DFT results

Calculations on SrAl2As2O7 (space group R-3c) with a fit to the RPA's screening (on r²SCAN's bands) yield an inverse range of the screening of 1.32 Å⁻¹.